The Al interstitial (Al_i) in zinc-blende BP (charge state +2, 1 unpaired electron) was studied in HSE06 (remark: from a small supercell, whose images affect the defect strongly; the force constants are rough), where its harmonic aluminum–boron stretch constant for the 4 closest boron atoms equals 8.9 eV/Å² and its harmonic aluminum–phosphorus stretch constant for the 6 closest phosphorus atoms equals 6.7 eV/Å².
Within DD-PBE0 on HSE06 geometries, the O-Ca pair (ON–CaAl) in wurtzite AlN [P6_3mc] (defect charge +1, electron spin 1/2, point symmetry ~C1) is found to have a combined contribution of all aluminum atoms to the net spin magnetisation of 0.00 electrons, a combined contribution of all calcium atoms to the net spin magnetisation of 0.05 electrons, a combined contribution of all nitrogen atoms to the net spin magnetisation of 0.95 electrons and a combined contribution of all oxygen atoms to the net spin magnetisation of 0.00 electrons.
Within rev-vdW-DF2, an ordered monolayer of the thiol C6H6S (R-SH → RS* + ½ H2, R = phenyl) on bare Ti(0001) substrate (4.49 × 10¹⁴ molecules/cm², 2 per cell) (remark: this kind of calculation missed its lab check; r2SCAN+rVV10's magnetism here may be an artefact; such changes were mostly too negative; a ring has leant over, and binds through its carbons; without spin, though the layer may be magnetic) is found to have a ΔWF upon coating of -1.72 eV.
the gas-phase protolysis MoCl3I + HI → MoCl2I2 + HCl was studied in ωB97M-V//ωB97X-D3(BJ), where its Eckart transmission coefficient for the highest-energy transition state at 100 °C equals 1, its Eckart transmission coefficient for the highest-energy transition state at 200 °C equals 1, its Eckart transmission coefficient for the highest-energy transition state at 300 °C equals 1 and its Eckart transmission coefficient for the highest-energy transition state at 400 °C equals 1.